Q: What does r2SCAN+U shifted to the HSE06 gap give for MnO12Rb2U3 [R-3m]?
A: The photon energy at which the direct absorption coefficient reaches 1 μm⁻¹ is 3.17 eV, the computed onset energy in excess of the band gap E_g is 0.17 eV, the photon energy at which the direct absorption coefficient reaches 10 μm⁻¹ is 3.61 eV, the direct absorption coefficient at 589 nm is 0.00 per μm and the ideal solar cell efficiency for a 0.5 μm thick absorber with direct absorption only is 2.7 %.